Calculations on Co on Os's site in Os (space group P63/mmc) with RPBE on r2SCAN geometries (remark: not checked against measurements) yield a heat of solution of Co from bulk cobalt of 0.46 eV.
Calculations on gold at the aluminum position (Au_Al) in tetragonal CuAl2 (space group I4/mcm, #140) with RPBE on r2SCAN geometries (remark: not checked against measurements) yield a defect formation energy of dissolved Au, chemical potentials fixed by bulk Au and bulk Al of 0.10 eV.
With RPBE on r2SCAN geometries, we obtain for In_i in amorphous Ta4N5 (inserted into the largest voids, then relaxed, average over sites) (remark: not checked against measurements; a learned potential made the glass; the glass settled further at some sites) a formation energy with μ_In = E(bulk In) of 2.02 eV.
With rev-vdW-DF2 on r2SCAN+rVV10 geometries, we obtain for one N2 molecule in H12Si108 model of a-Si:H with 10% H (lowest-energy solute site in one amorphous cell, centred 2.48 Å from the nearest atom of the solute-free host, minimum solute–host separation r(N–H) = 2.52 Å) (remark: not checked against measurements; a learned potential made the glass; for the intact gas, which may also react with the glass) a binding energy of the dissolved species in the host (free gas as zero, negative if bound) of -0.15 eV.